Calculated properties

tetragonal In3Pd12Mo [P4/mmm] was studied in DFT (r2SCAN), where its Mo 4d partial density of states at the Fermi level per eV per Mo atom equals 1.48, its Pd 4d partial density of states at the Fermi level per eV per Pd atom equals 0.34, its In 5s partial density of states at the Fermi level per eV per In atom equals 0.12 and its In 5p partial density of states at the Fermi level per eV per In atom equals 0.18.
Within DFT (r2SCAN), monoclinic TaYLi4O6 [C2] is found to have a splitting of the top two valence bands of 0.05 eV.
rhombohedral Ir3La8 [R-3] was studied in DFT (r2SCAN), where its formation energy per atom equals -0.52 eV/atom.
monoclinic MoAgRbBr6 [C2/c] was studied in r2SCAN+U+rVV10, where its calculated VBM–CBM gap equals 0.41 eV.
monoclinic Ni(NO3)2·2H2O [P2_1/c] was studied in r2SCAN+U+rVV10, where its net magnetization equals 0.13 μ_B/atom.
high-temperature hexagonal Al2BaO4 was studied in DFT (r2SCAN), where its ∂Eg/∂p equals 31.2 meV/GPa, its calculated band-gap deformation potential dE_g/d ln V equals -2.92 eV, its calculated direct-gap volume deformation potential aV equals -3.68 eV and its bulk modulus −V(∂P/∂V) equals 93.6 GPa.
Within r2SCAN+U+rVV10, CsSrCrCl6 [P312] is found to have a site-resolved magnetic moment (Cr) of 2.75 μB.
Within DFT (r2SCAN), hexagonal Bi3ZnTi5 [P6_3/mcm] is found to have an interband contribution to ε2 at 3 eV of 13 and an interband contribution to ε2 at 5 eV of 13.
Y2ScPdGa3Ge2 [Amm2] was studied in DFT (r2SCAN), where its wavelength of the dip in reflectivity equals 540 nm and its minimum reflectance of the dip equals 50 %.
Within r2SCAN+rVV10, rhombohedral Au3AgS2 [R-3m] is found to have a calculated lowest direct bandgap of 1.89 eV and a calculated band gap with SOC of 1.54 eV.
trigonal Al2Pd4Mg3 [P-3m1] was studied in DFT (r2SCAN), where its formation energy per atom equals -0.73 eV/atom.
orthorhombic Ga6Fe6Gd [Immm] was studied in DFT (r2SCAN), where its mean Bader charge on gadolinium atoms equals 1.44 e, its mean Bader charge on iron atoms equals -0.08 e and its mean Bader charge on gallium atoms equals -0.16 e.